Computed values

Y2FeNiGe4 in Amm2 by SevenNet-0 (machine-learned potential) -> lowest Γ-point phonon frequency excluding acoustic modes (imaginary reported as negative) -26.10 cm-1
TaSn2S2Se4 in Cm by rVV10 -> lowest Γ-point phonon frequency excluding acoustic modes (imaginary reported as negative) 41.76 cm-1
M-niobium pentoxide, under uniaxial strain of +2% in the [110] direction by GGA-PBEsol -> lowest Γ-point phonon frequency excluding acoustic modes (imaginary reported as negative) 34.85 cm-1
sodium uranium fluoride NaUF₆ in R3̄ by GGA-PBEsol -> lowest Γ-point phonon frequency excluding acoustic modes (imaginary reported as negative) -62.09 cm-1
potassium cobalt selenide KCoSe₂ in C2/c by PET-OMat-S (machine-learned potential) (remark: not the ground state) -> lowest Γ-point phonon frequency excluding acoustic modes (imaginary reported as negative) 49.03 cm-1
calcium strontium scandium oxide CaSrSc₄O₈ in P3̄1m by rigid-ion Morse (force field) -> lowest Γ-point phonon frequency excluding acoustic modes (imaginary reported as negative) -124.3 cm-1
neptunium (Np) in P4/nmm, +2% equibiaxial strain in (001) by GGA-PBEsol -> lowest Γ-point phonon frequency excluding acoustic modes (imaginary reported as negative) 67.82 cm-1
Zr2Ti2C3 in C2/m by PET-OMAD-S (machine-learned potential) -> lowest Γ-point phonon frequency excluding acoustic modes (imaginary reported as negative) 190.7 cm-1
Nb2Mn in I4/mmm by PET-OMat-S (machine-learned potential) -> lowest Γ-point phonon frequency excluding acoustic modes (imaginary reported as negative) 180.6 cm-1
Co-Ni-Cu compound Co₃NiCu₂ in Amm2 by EAM (force field) -> lowest Γ-point phonon frequency excluding acoustic modes (imaginary reported as negative) 170.2 cm-1
Mg2CoAl in P63/mmc by HSE -> lowest Γ-point phonon frequency excluding acoustic modes (imaginary reported as negative) 101.9 cm-1
Zr3Ta4C7 in R3m by MACE-MPA-0 (machine-learned potential) -> lowest Γ-point phonon frequency excluding acoustic modes (imaginary reported as negative) 67.57 cm-1
C₁₀H₁₄O₄Pt in P1̄ by r2SCAN+D3(BJ) -> lowest Γ-point phonon frequency excluding acoustic modes (imaginary reported as negative) 57.44 cm-1
Cu7In in Fm-3m by PET-OMat-S (machine-learned potential) -> lowest Γ-point phonon frequency excluding acoustic modes (imaginary reported as negative) 72.73 cm-1
Fe-Pd compound FePd₅ in R32 by PET-OMat-S (machine-learned potential) -> lowest Γ-point phonon frequency excluding acoustic modes (imaginary reported as negative) 75.77 cm-1
Y-Nb-Al compound YNb₂Al₄ in I4/mmm by optB88-vdW -> lowest Γ-point phonon frequency excluding acoustic modes (imaginary reported as negative) 124.1 cm-1
Ti-Ni compound Ti₇Ni in Im3̄m by MEAM (force field) -> lowest Γ-point phonon frequency excluding acoustic modes (imaginary reported as negative) -70.29 cm-1
C₄H₂N₂O₄ in P2₁/c, P = 4.5 GPa by r2SCAN+D3(BJ) -> lowest Γ-point phonon frequency excluding acoustic modes (imaginary reported as negative) 104.8 cm-1
Hf-Fe-Co-In compound HfFeCoIn in F4̄3m, using the TiFeCoIn cell parameters by PET-OMat-S (machine-learned potential) -> lowest Γ-point phonon frequency excluding acoustic modes (imaginary reported as negative) 186.6 cm-1
Mg-Hf-Bi compound MgHfBi in P4/nmm by PET-OMat-S (machine-learned potential) -> lowest Γ-point phonon frequency excluding acoustic modes (imaginary reported as negative) 50.97 cm-1
W₃MoSe₄Te₄ in Cm by MACE-MPA-0+D3(BJ) (machine-learned potential) -> lowest Γ-point phonon frequency excluding acoustic modes (imaginary reported as negative) 17.58 cm-1
NbCr4Al3 in P4/mmm by MACE-MPA-0 (machine-learned potential) -> lowest Γ-point phonon frequency excluding acoustic modes (imaginary reported as negative) 107.7 cm-1
lead mercury selenide PbHgSe₂ in Pnma by PET-OMAD-S (machine-learned potential) -> lowest Γ-point phonon frequency excluding acoustic modes (imaginary reported as negative) 18.62 cm-1
C₁₀H₅FN₂ in P1̄ by rVV10 -> lowest Γ-point phonon frequency excluding acoustic modes (imaginary reported as negative) 46.78 cm-1
Sr2ZrTaO6 in Fm-3m by HSE -> lowest Γ-point phonon frequency excluding acoustic modes (imaginary reported as negative) -122.2 cm-1
RbCaLuF6 in P-6 by PET-MAD-S 1.6 (machine-learned potential) -> lowest Γ-point phonon frequency excluding acoustic modes (imaginary reported as negative) 65.07 cm-1
Fe-Cu-Ni compound FeCu₃Ni₃ in I4mm by r²SCAN -> lowest Γ-point phonon frequency excluding acoustic modes (imaginary reported as negative) 86.29 cm-1
Mo3InO9 in P6mm by PET-OMat-S (machine-learned potential) -> lowest Γ-point phonon frequency excluding acoustic modes (imaginary reported as negative) -902.6 cm-1
gold zinc oxide Au₂ZnO₄ in I4₁/a by MACE-MPA-0 (machine-learned potential) -> lowest Γ-point phonon frequency excluding acoustic modes (imaginary reported as negative) -25.98 cm-1
CaTiH4 in R-3m by MACE-MPA-0 (machine-learned potential) -> lowest Γ-point phonon frequency excluding acoustic modes (imaginary reported as negative) 145.7 cm-1
C16H8N2 in P-1 by PET-OMat-S+D3(BJ) (machine-learned potential) -> lowest Γ-point phonon frequency excluding acoustic modes (imaginary reported as negative) 47.76 cm-1
Ni-Sn compound NiSn₈ in P6̄2m by GGA-PBEsol -> lowest Γ-point phonon frequency excluding acoustic modes (imaginary reported as negative) 38.64 cm-1